Task: estimate the r²SCAN result for Ti4CP2N in P-3m1.
Answer: formation energy from the elements -1.35 eV atom⁻¹

Q: What does r²SCAN give for YPdAs (yttrium palladium arsenide) in #186?
A: The formation energy from the elements is -1.29 eV atom⁻¹.

Task: estimate the r²SCAN+rVV10 result for La6BiAs5 (lanthanum bismuth arsenide) in #12.
Answer: formation energy from the elements -1.72 eV atom⁻¹

Q: What does r²SCAN+rVV10 give for Rb3TlCe3S8 in R-3m?
A: The formation energy from the elements is -1.71 eV atom⁻¹.

Q: What does r²SCAN give for Nb6Mo5Zn in Immm?
A: The formation energy from the elements is -0.10 eV atom⁻¹.

Q: What does r²SCAN give for LaMgCu2Ge2 (lanthanum magnesium copper germanide) in #164?
A: The formation energy from the elements is -0.53 eV atom⁻¹.

Q: What does r²SCAN give for K2PbHgO4 (potassium lead mercury oxide) in #10?
A: The formation energy from the elements is -1.13 eV atom⁻¹.

Q: What does r²SCAN give for TiMoAs2 (titanium molybdenum arsenide) in #164?
A: The formation energy from the elements is -0.60 eV atom⁻¹.

Q: What does r²SCAN+rVV10 give for Y2InTe4 in Fd-3m?
A: The formation energy from the elements is -1.25 eV atom⁻¹.

Q: What does r²SCAN+rVV10 give for PrFe(CN)6·4H2O in #63?
A: The formation energy from the elements is -0.54 eV atom⁻¹.

Q: What does r²SCAN+U+rVV10 give for Cs6VCl8 (cesium vanadium chloride) in #225?
A: The formation energy from the elements is -2.10 eV atom⁻¹.

Task: estimate the r²SCAN+U result for BaFeO4 in Pnma.
Answer: formation energy from the elements -1.72 eV atom⁻¹